Calculated properties

crystal; space group; functional; ΔEf [eV/atom]
PtPdTi10; C2/m; PET-OMAD-S (machine-learned potential); -0.3
Ni3Cr2; I4/mmm; PBEsol; 0.0